formula & space group & functional & result \\
\hline
monoclinic V₄Mo₂In₃C₃ & #15 & r2SCAN meta-GGA & Drude plasma frequency 2.92 eV; rms band velocity at the Fermi level 2.70 ×10⁵ m/s; interconnect figure of merit ρλ 16.8 ×10⁻¹⁶ Ω m²; minimum unscreened plasma frequency 2.25 eV; maximum plasma frequency 3.27 eV; figure of merit ρλ along the optimal transport axis 13.9 ×10⁻¹⁶ Ω m² \\
triclinic C₄H₁₀BaN₈O₆ & #2 & r2SCAN+rVV10 & average volume of barium atoms by Bader partitioning 23.7 Å^3; average volume of carbon atoms by Bader partitioning 6.7 Å^3; average volume of oxygen atoms by Bader partitioning 17.2 Å^3; average volume of nitrogen atoms by Bader partitioning 12.6 Å^3; average volume of hydrogen atoms by Bader partitioning 2.8 Å^3 \\
monoclinic Li₄RhSbO₆ & #5 & r2SCAN meta-GGA & E(VB) − E(VB−1) 0.03 eV \\
Ni3VTe2Se2 & Cmm2 & r2SCAN meta-GGA & Drude plasma frequency 1.94 eV; rms band velocity at the Fermi level 2.47 ×10⁵ m/s; interconnect figure of merit ρλ 35.6 ×10⁻¹⁶ Ω m²; minimum unscreened plasma frequency 1.89 eV; maximum plasma frequency 2.04 eV; figure of merit ρλ along the optimal transport axis 34.0 ×10⁻¹⁶ Ω m² \\